DFT results

compound; space group; system; method; result
C3 Hf1 Nb1 Ta1; #44; -0.5% uniaxial deformation along [100]; HSE06 hybrid DFT; "electronic density of states near the Fermi level (within about 0.2 eV) 0.245 states/eV per atom; total energy per atom referenced to zero strain 0.457 meV per atom; uniaxial stress (tension positive) -2.677 GPa"
Se2 Zr1; #166; (0001) plane strained biaxially by +1.5%; PET-OMat-S+D3(BJ) (machine-learned potential); "total energy per atom referenced to zero strain 4.108 meV per atom; average in-plane stress (σ_xx + σ_yy)/2 (tensile > 0) 1.748 GPa"
D022 VNi3; -; -; PET-OMAD-S (machine-learned potential); lowest ω_opt(Γ) (< 0 if imaginary) 211.9 cm⁻¹
Ba1 O8 Sr1 W2; #82; -; TM; average volume per atom 15.6 A^3/atom